[LDA] CaHfO3 perovskite, (111) film at -2% biaxial strain, space group P21/c, pseudocubic axes a ≤ b ≤ c, single domain at 0 K and fixed strain (remark: not checked against measurements): permittivity between fields of ±1 MV/cm (normal to the film) = 29.4, polarization induced by 1 MV/cm (normal to the film) = 2.52 μC/cm², energy density stored at 1 MV/cm (normal to the film) = 1.25 J/cm³
[transition-state theory on rev-vdW-DF2//r2SCAN+rVV10] Si(111), with one H on each top Si atom, etch step (*Si)GeH2(OH) + HCl(g) → *SiH + GeH2Cl(OH)(g) (HCl breaking the last Ge-Si back bond), 1.15 nm² cell (remark: r2SCAN+rVV10 missed its lab check on barriers): log10 of the rate of crossing the barrier in s⁻¹ (from the gas at 1 Torr, per free site, 25 °C) = -17.5, log10 of the rate of crossing the barrier in s⁻¹ (from the gas at 1 Torr, per free site, 250 °C) = -8.9, log10 of the rate of crossing the barrier in s⁻¹ (from the gas at 1 Torr, per free site, 600 °C) = -4.2, log10 of the rate constant of crossing the barrier in s⁻¹ (from the adsorbed state, 25 °C) = -14.2, log10 of the rate constant of crossing the barrier in s⁻¹ (from the adsorbed state, 250 °C) = -2.9, log10 of the rate constant of crossing the barrier in s⁻¹ (from the adsorbed state, 600 °C) = 3.2
[r²SCAN] monoclinic hafnium(IV) oxide, interstitial F paired with interstitial H (F_i–H_i), charge +1, C1 symmetry, atom: the defect's F, with 6 O and 3 Hf as neighbours: single-atom (Einstein) wavenumber (stiffest axis, with all other atoms held) = 392 cm-1, single-atom (Einstein) wavenumber (middle axis, with all other atoms held) = 377 cm-1, single-atom (Einstein) wavenumber (softest axis, with all other atoms held) = 235 cm-1
[rev-vdW-DF2] surface reaction CH2CH* + O* ⟶ CH2C* + OH* on the Ni(111) slab (remark: this method missed its lab check): activation barrier from the separately adsorbed reactants = 1.08 eV
[rev-vdW-DF2] reaction HCl* + O* → OH* + Cl* on Ni/Si-terminated NiSi(111) precovered with 10.4 O per nm², 1.16 nm² cell (remark: the layer has a lower arrangement that the search missed; the surface itself rearranges; the layer rearranges into a higher form than its reference, and a lower one may exist; the search may have missed a lower arrangement of the layer; may include a further rebuilding of the surface): Cl-H distance in the transition state (breaking bond) = 1.44 Å, H-O distance in the transition state (forming bond) = 1.44 Å, magnitude of the transition state's imaginary frequency (rigid slab) = 138 cm-1, net Bader charge on the adsorbate in the transition state = -1.54 e
[harmonic transition-state theory on rev-vdW-DF2] MoSi2(10-11) surface reaction SiFI3* → SiFI2* + I* (hexagonal crystal structure, Si-terminated slab) (remark: this method missed its lab check on barriers; an adsorbate has partly split; the surface itself rearranges): log10 of the backward rate constant in s⁻¹ (300 °C, per site at unit coverages) = -4.8
[PBEsol ΔSCF on r2SCAN+rVV10 geometries] bare Mo(110), surface Mo atom (bonded to 10 Mo, and to W and Cl of the adsorbate; level with the adsorbate-free surface's top heavy atom; one of 2 alike) beside the adsorbed product of the step WCl5 → WCl4* + Cl*, coverage 0.89 per nm² (remark: its lab check passed, but had no case like this; the product may have lower forms): core-level Mo 3d5/2 binding energy (from the Fermi level, calibrated to one measured line) = 227.67 eV, core-level Mo 3d5/2 binding-energy shift (relative to the substrate's own line) = -0.23 eV
[HSE06 + one-dimensional multiphonon theory] hexagonal La2O3 in P-3m1, Zn on La's site, net spin 1 μB at charge 0 and 0 μB at charge -1 (remark: the same atoms are lower as another defect; the host also self-traps holes; from an extrapolated curve; near or past the s-wave limit, so it only shows fast capture; such values missed their lab check badly, and real capture can be far faster): direct multiphonon capture cross-section at 300 K (hole capture at charge -1) = 3.9e-14 cm², direct multiphonon capture cross-section at 150 K (hole capture at charge -1) = 8.2e-14 cm², direct multiphonon capture cross-section at 450 K (hole capture at charge -1) = 2.5e-14 cm², direct multiphonon capture coefficient at 300 K (hole capture at charge -1) = 3e-07 cm³/s, activation energy of the capture cross-section near 300 K (hole capture at charge -1) = -0.03 eV